## rhombohedral Be3WO6 (space group R3)
r²SCAN results
calculated density: 5.62 g/cc
E_hull (compound itself excluded from the hull): 188 meV per atom
E_coh per atom: 6.14 eV/atom

## triclinic GeIrO3 (space group P-1)
r²SCAN results
enthalpy of formation: -1.25 eV/atom